compound & symmetry & system & method & remark & result & experimental value \\
\hline
L12 MnNi3 & Pm-3m & - & rSCAN & - & magnetic moment 1.38 Bohr magnetons per atom & saturation moment per atom = 1.02 μB (atomically ordered) \\
tetragonal CuHf₂Sn & P4/mmm & - & DFT-LDA & - & volume 18.0 Å^3/atom & - \\
Ba2CuAgGe6 & Amm2 & - & PET-MAD-S 1.6 (machine-learned potential) & - & GH 27.74 GPa; Young's modulus (Voigt–Reuss–Hill average) 72.40 GPa; maximum zone-centre vibrational frequency of the computational cell 197.3 cm⁻¹; mixing energy relative to BaCuGe₃ and BaAgGe₃ in the I4mm structure -5.101 meV/atom; VRH Poisson's ratio 0.305; longitudinal wave velocity of the polycrystalline aggregate 3.865 km/s & - \\
trigonal AlAsBiGa & P3m1 & at the lattice parameters of GaAlAsSb & SCAN & - & density of states within about 0.2 eV of the Fermi energy 0.086 states/eV per atom & - \\
monoclinic Ag₂Br₆PbSn & Cm & - & r2SCAN meta-GGA & - & harmonic mean of the directional hole effective masses 0.962 m₀; maximum zone-centre vibrational frequency of the computational cell 155.4 cm⁻¹ & - \\
orthorhombic Fe₆GeNi₃Si₂ & Imm2 & - & DFT (PBEsol) & - & incompressibility 211 GPa & - \\
MgCdSe2 & R3m & - & HSE06 hybrid DFT & - & volume 27.7 Å^3/atom & - \\
half-Heusler AsIrTi & - & +0.5% isotropic strain within the (001) plane & PBEsol on HSE06 bands + SOC & - & spherically averaged electron mobility μn (300 K) 540.2 cm2/V·s; average electron mobility in the strained plane at 300 K 546.1 cm2/V·s; out-of-plane electron mobility at 300 K under in-plane strain 528.4 cm2/V·s; directionally averaged hole mobility at 300 K 168.6 cm2/V·s; average μh in the strain plane at 300 K 165.7 cm2/V·s; mobility of holes along the normal to the strained plane at T = 300 K 174.3 cm2/V·s & - \\
tetragonal Cu₂HfSc₃ & P4/mmm & - & DFT (PBEsol) & - & lowest optical-branch frequency at the BZ center (negative for an imaginary mode) 80.86 cm⁻¹; ρph(300 K) in the ab plane 37.23 μΩ·cm; ρph(300 K) along c 63.55 μΩ·cm; λe-ph 0.501; mean free path of electrons at 300 K 3.297 nm & - \\
zinc-blende ZnSe & F-43m & +3% uniaxial strain along [001] & r2SCAN meta-GGA & - & mass density 5.231 g/cc; average nearest-neighbor distance 2.461 Å; shortest Zn–X distance (X in the first shell) 2.461 Å; first-shell Zn bond distance (max.) 2.461 Å; mean transverse normal strain -1.070 % & unstrained ZnSe (zincblende, F-43m): density = 5.3 g/cm³ (300 K) \\
orthorhombic CN₂Si & Pmn2₁ & - & DD-r2SCANH & - & calculated band gap Eg 3.36 eV & - \\
tetragonal InMn₂Sn & P4/mmm & - & r2SCAN meta-GGA & not the ground state; doubtful & lowest optical-branch frequency at the BZ center (negative for an imaginary mode) 62.37 cm⁻¹ & - \\
zincblende zinc monosulfide & - & -1% isotropic strain within the (111) plane & HSE06 hybrid DFT & - & calculated band gap Eg 3.42 eV & unstrained ZnS (cubic, F-43m): band gap = 3.8 eV (single crystal) \\
monoclinic CdSSe₃Zn₃ & Cm & - & r2SCAN50+SOC & - & calculated lowest direct band-gap energy E_dir 4.652 eV & - \\
Li2YLuSeS3 & Pm & - & r2SCAN meta-GGA & - & lowest optical-branch frequency at the BZ center (negative for an imaginary mode) 68.69 cm⁻¹; average ε∞ 5.537; directionally averaged long-wavelength refractive index 2.353 & - \\
CrPt & P4/mmm & - & RPA@PBEsol & not the ground state; doubtful: it includes the strain energy of another functional's geometry & enthalpy of formation -0.22 eV per atom & - \\